Simulation summary

According to r2SCAN-D4//ωB97X-D3(BJ), the gas-phase dissociative ionization e⁻ + CF2Br → CF2 + Br⁺ + 2 e⁻ (remark: not checked against measurements) has a thermochemical threshold at 0 K of 13.64 eV.

At the LAK on r2SCAN geometries level, an O atom (neighbours In at 2.13 Å (which has 5 O), In at 2.17 Å (3 O), In at 2.24 Å (5 O), In at 2.62 Å (6 O); 2.59 Å from the defect) at an O vacancy holding one H (charge 0; as H on metal; the missing O was bonded to 2 In and 1 Zn; nearest metals Zn at 1.9 Å, In at 2.2 Å, In at 2.2 Å, In at 3.2 Å and Zn at 3.2 Å) in amorphous InGaZnO₄ with a low mass density of 5.53 g cm⁻³ (remark: a learned potential made the glass; it may ionize in a larger cell; this form is never the stable one in HSE06) shows a Ns↑ − Ns↓ in the atom's PAW sphere of 0.005 electrons and a p contribution to the atom's net spin in its projector augmented-wave (PAW) sphere of 0.052 electrons.

At the ωB97X-D3(BJ) level, gaseous GeH2Cl2 (name: dichlorogermane) shows a Hirshfeld partial charge on germanium of 0.38 e, a Hirshfeld partial charge on each hydrogen atom of -0.03 e and a Hirshfeld partial charge on each chlorine atom of -0.16 e.

At the DD-RSH-CAM level, a substitutional Ru impurity at the Ge site (Ru_Ge) in alpha-GeSe (#62) (remark: a charge may not be stable) shows a zero-phonon line for hole capture in charge state -1 of 1.00 eV, a lattice relaxation energy for hole capture by the -1 charge state of 0.41 eV, an average phonon energy for hole capture in charge state -1 of 12 meV, a lower limit on the Huang–Rhys factor for hole capture by a center of charge -1 of 33.0, a classical barrier for nonradiative hole capture in charge state -1 of 0.22 eV and an Eem (radiative h⁺ capture, initial charge -1) of 0.59 eV.